Calculated properties

| Compound | System | Method | Remark | Sb Bader charge (core-hole state, incl. hole charge) [e] | ΔN_Bader of the adsorbate (core-hole state minus ground state, overestimates charge transfer) |
|---|---|---|---|---|---|
| (101)-oriented α-cristobalite SiO₂ with a single-silanol surface concentration of 4.9 × 10¹⁴ cm⁻² | Sb atom (in HIOSb; bonded to O and I, and to O of the surface) of the adsorbed product of the step O-SbI2* + H2O → O-SbI(OH)* + HI (earlier: SbI3 binds at O-H and loses I as HI), areal coverage of 0.61 per square nanometer | r²SCAN on r²SCAN+rVV10 geometries | the product may have lower forms; less sure, as electrons probably drifted into a level that the hole pulls down | 1.96 | 0.23 |